Computed values

## 4H-silicon carbide, Mg dopant on a Si site adjacent to a Ti dopant on a Si site, 4H polytype, charge -1, spin 1/2, on the quasi-cubic site of Si and the quasi-cubic site of Si, about C1 symmetry, nucleus: C with 3 Si at 1.81 to 1.82 Å and 1 Mg at 2.07 Å, 3.47 Å from the atom with the most spin
DFT-HSE06 results
smallest-magnitude principal value of the ¹³C hyperfine tensor: 0.03 MHz
¹³C hyperfine principal value A_2 (intermediate in magnitude): 0.06 MHz
principal ¹³C hyperfine coupling constant of largest magnitude: 10.9 MHz
core-polarization contribution to the ¹³C isotropic hyperfine coupling constant: -3.78 MHz